When CIrNPtSr₂ [F222, no. 22] is calculated with DFT-PBEsol (remark: doubtful: the cell and its end members may not have kept one structure), the energy of mixing from Sr2IrPtN2 and Sr2IrPtC2 in the Pmmm structure is -46.39 meV/atom.